First-principles data

CdCoO3 in P-1, #2 by r²SCAN+U -> volume 11 Å³ per atom
Li2YCo3O8 in R-3m, #166 by r2SCAN meta-GGA -> volume 11 Å³ per atom
Sc3Al2N4 in P3m1 by r2SCAN meta-GGA -> net magnetic moment 0.0 μB per atom
RbMnSbSe3 in Cmc21, #36 by r²SCAN+rVV10 -> density 4.77 g/cm³, energy above competing phases 41 meV/atom, cohesive energy 3.36 eV/atom
Na5Sn2 in R-3m by r2SCAN meta-GGA -> volume 27 Å³ per atom
NaSb in P21/c by DD-r²SCANH with spin-orbit coupling -> excess of the least direct gap over the band gap by DD-r2SCANH 0.14 eV
RbMnWBr6 in Pmma, #51 by r²SCAN+U+rVV10 -> density 4.26 g/cm³
Ti3Os2Cu4 in I4/mmm by DFT (PBE) -> formation energy -0.3 eV per atom
Ge2H2O3 in Fd-3m, #227 by r²SCAN+D4 -> lattice energy 147.0 kJ/mol
C14 Laves phase Mg2Cu3Si by DFT (PBE) -> volume 14 Å³ per atom
AgTaI6 in C2221 by r²SCAN+rVV10 -> formation energy -0.4 eV per atom
Na2BeH4 in Fddd, #70 by DFT (PBE) -> net magnetic moment 0.0 μB per atom